Calculated properties

film of TiAl(101) (P4/mmm) on Si2N2O(100) (Cmc2_1) / r2SCAN+rVV10 / shortest distance across: 1.87 Å